{"formula": "structurally distorted (100)-oriented cubic TaN with a bare surface", "case": "surface Ta atom (bonded to 5 N, and to N of the adsorbate; 0.6 Å below the adsorbate-free surface's top heavy atom; one of 2 alike) beside intact adsorbed SiMe2(NMe2)2, areal coverage of 0.65 per square nanometer", "xc": "RPBE ΔSCF on r2SCAN+rVV10 geometries", "remark": "its lab check passed, but had no case like this; the thin slab distorts; the surface is metastable, as it has a lower form; partly dissociated, with a bond stretched by over 18%; the slab is probably too thin, so it may be 0.4 eV off", "Ta 4f7/2 core-level shift with respect to the substrate line [eV]": -0.22}